First-principles data

The (11-20) surface of Cd2STe in R3m (4.4 Å film) was studied in PBE0@PBE, where its calculated band gap equals 3.5 eV. The (110) facet of tetragonal Ag$_2$AuTi in P4/mmm (9.5 Å thick layer) was studied in PBE, where its work function equals 4.2 eV. Within r2SCAN, a neutral H interstitial defect (H$_{\mathrm{i}}$) in trigonal HfZrS$_2$Se$_2$ in P$\bar{3}$m1 (simulation box of 24 atoms) (remark: doubtful: the moment doesn't fit the electron count, so bands are partly filled on this k-mesh) is found to have a net spin moment of the cell of 0.617 μB and a largest spin moment on one atom of 0.107 μB. A (100) thin film of Ti$_2$CaSrO$_6$ (with a thickness of about 8 Å) was studied in PBE0+D3(BJ), where its electron affinity equals 2.8 eV.